Calculated properties

We ran r²SCAN on the (100) facet of cubic Ni₃PtN [#221] (remark: on the NiPt side of (100), next to Ni and Pt) and found that its barrier to splitting gaseous CO2 in r2SCAN is 0.19 eV, its barrier to splitting adsorbed CO2 in r2SCAN is 1.16 eV, its transition-state energy for splitting CO2 in r2SCAN is 0.19 eV and its energy of CO2's fragments side by side in r2SCAN is -0.15 eV.